DFT results

compound, symmetry, system, functional, remark, substitution energy [eV]
Sb2SeTe2, C2/m, "Bi substituting for Te (6-fold site), 1 in 12", r2SCAN+D4, doubtful: it includes the strain energy of another functional's geometry, 1.18
ordered MoSSe0.5Te0.5, P3m1, "substitutional P on the Se site (P_{Se}), substituted fraction x = 1/4", PBE+D3(BJ), -, 1.14
ordered Sn0.25Ge0.125Si0.625, R3m, "substitutional As on the Si site (As_{Si}) (site 5 of 5), substituted fraction x = 1/20", DFT-PBEsol, doubtful: it includes the strain energy of another functional's geometry, 0.23
1T-TiTe2, P-3m1, "substitutional P on the Te site (P_{Te}), substituted fraction x = 1/18", PBE+D3(BJ), -, 0.63
ordered MoSe1.5Te0.5, P3m1, "substitutional Bi on the Se site (Bi_{Se}) (site 3 of 3), -1.5% biaxial strain in the (0001) plane, 1/12 doping", r2SCAN+D3(BJ), doubtful: it includes the strain energy of another functional's geometry, 2.22
La2O3 (lanthanum oxide), P6/mmm, "substitutional F on the O site (F_{O}), substituted fraction x = 1/18", DFT-r2SCAN, -, -0.45
BaTiO3 (barium titanium oxide), Amm2, "substitutional Pb on the Ba site (Pb_{Ba}), substituted fraction x = 1/8", DFT (LDA), -, 4.46
GaAlO3 (gallium aluminum oxide), R32, "substitutional Sn on the Al site (Sn_{Al}), substituted fraction x = 1/8", WC, doubtful: it includes the strain energy of another functional's geometry, 6.00
C15 CaAl2, Fd-3m, "In substituting for Al, 1 in 16", PET-MAD-S 1.6 (machine-learned potential), -, -0.11
TiMo3Se3Te5, P3m1, "Br substituting for Se (site 3 of 3), 1 in 9", MACE-MPA-0 (machine-learned potential), doubtful: it includes the strain energy of another functional's geometry, 0.73
Ge3Si3N8, P-6, "S substituting for N (next to 3 Ge), 1 in 16", SevenNet-0+D3(BJ) (machine-learned potential), -, 1.51
CoNiSi4 (cobalt nickel silicide), P4/mmm, "substitutional Fe on the Ni site (Fe_{Ni}), substituted fraction x = 1/4", AM05, doubtful: it includes the strain energy of another functional's geometry, 0.20
LaBN2, P-1, "S substituting for N (site 5 of 6), 1 in 12", DFT-PBEsol, -, 1.65
ordered Ge0.125Si0.875, Pm, "substitutional P on the Ge site (P_{Ge}), substituted fraction x = 1/4", DFT-PBEsol, doubtful: it includes the strain energy of another functional's geometry, 0.17
Ti2MoSi6 (titanium molybdenum silicide), C222, "substitutional Fe on the Mo site (Fe_{Mo}), substituted fraction x = 1/4", PET-OMat-S (machine-learned potential), -, 1.43
ordered Sn0.5Ge0.5, Cm, "substitutional P on the Ge site (P_{Ge}) (site 1 of 5), substituted fraction x = 1/15", DFT-PBE, doubtful: it includes the strain energy of another functional's geometry, 0.44
L12 Pt3In, -, "substitutional Cd on the In site (Cd_{In}), substituted fraction x = 1/8", MACE-MPA-0 (machine-learned potential), -, 0.82
ZrTiS3Se, P3m1, "P substituting for S (site 2 of 3), 1 in 12", rev-vdW-DF2, -, 2.29
HfSn3O8 (hafnium tin oxide), P2/m, "substitutional Ga on the Sn site (Ga_{Sn}) (site 2 of 2), substituted fraction x = 1/6", DFT (LDA), doubtful: it includes the strain energy of another functional's geometry, 1.38
rhombohedral Al4C3, R-3m, "substitutional Mg on the Al site (Mg_{Al}) (site 1 of 2), substituted fraction x = 1/16", revPBE, doubtful: it includes the strain energy of another functional's geometry, 2.33
Na2NBr, P-6m2, "substitutional C on the N site (C_{N}), substituted fraction x = 1/8", SevenNet-l3i5 (machine-learned potential), -, -1.01
MoSeTe, P-6m2, "substitutional Bi on the Se site (Bi_{Se}), substituted fraction x = 1/8", PET-MAD-S 1.6 (machine-learned potential), doubtful: it includes the strain energy of another functional's geometry, 1.77
Pt-Mn compound PtMn, P4/mmm, "substitutional vanadium on the Mn site, substituted fraction x = 1/16", PET-OMat-S (machine-learned potential), -, -0.27
InTe (indium telluride), -, "substitutional Cd on the In site (Cd_{In}) in a sheet, substituted fraction x = 1/18", DFT-PBEsol, -, 0.75